According to r²SCAN, PbNiIO6 (space group P312) has a magnetisation of 0.095 T.
According to r2SCAN+U, Nb3W(PO4)6 (space group R3) has a magnetisation of 0.072 T.